DFT results

At the PBEsol ΔSCF on r2SCAN+rVV10 geometries level, a Mo atom (bonded to 6 F, and to O of the surface) of intact adsorbed MoF6 on clean (010) surface of β-Ga2O3 (coverage = 0.73/nm2) (remark: not checked against measurements; the surface is metastable, as it has a lower form; partly dissociated, with a bond stretched by over 18%; at best metastable, as a reacted form is lower; a bond of the surface opens; less sure, as electrons probably drifted into a level that the hole pulls down; less sure for a transition metal in a compound) shows a core-level Mo 3d5/2 binding-energy shift (relative to Mo bonded to 6 F in gaseous MoF6) of -3.73 eV.
At the PBEsol ΔSCF on r2SCAN+rVV10 geometries level, a Mo atom (in Cl3MoO; bonded to O and 3 Cl, and to Pt of the surface) of the adsorbed product of the step MoOCl4 → MoOCl3* + Cl* on clean Pt(111) (coverage = 0.94/nm2) (remark: not checked against measurements; the program warned about the relaxation's electronic state; the product may have lower forms; about the mean of a spin-split line; less sure for a transition metal in a compound) shows a core-level Mo 3d5/2 binding-energy shift (relative to Mo bonded to O and 4 Cl in gaseous MoOCl4, after adding the adsorbate-free surface's work function) of -4.52 eV.
At the HSE06 ΔSCF on r2SCAN+rVV10 geometries level, a Mo atom (in Cl2MoO2; bonded to 2 O and 2 Cl, and to Br of the surface) of reacted MoO2Cl2 (turned into BrCl2MoO2 (with Br from the slab, on Si)) on Br-terminated Si(100)-(2×1) (one Br per dimer atom) (coverage = 0.85/nm2) (remark: not checked against measurements; other products may be lower; less sure, as electrons probably drifted into a level that the hole pulls down; less sure for a transition metal in a compound) shows a core-level Mo 3d5/2 binding-energy shift (relative to Mo bonded to 2 O and 2 Cl in gaseous MoO2Cl2) of -2.83 eV.
At the HSE06 ΔSCF on r2SCAN+rVV10 geometries level, a Mo atom (in ClMoO2; bonded to 2 O and Cl, and to O of the surface) of reacted MoO2Cl2 (split into ClHMoO3 (with OH from the slab, with no bond to the surface) and Cl (on Zn)) on hydroxylated wurtzite ZnO(10-10) with 3.0 terminal OH, 3.0 bridging OH and 3.0 H2O per nm² (coverage = 0.75/nm2) (remark: not checked against measurements; other products may be lower; less sure, as electrons probably drifted into a level that the hole pulls down; less sure for a transition metal in a compound) shows a core-level Mo 3d5/2 binding-energy shift (relative to Mo bonded to 2 O and 2 Cl in gaseous MoO2Cl2) of -2.10 eV.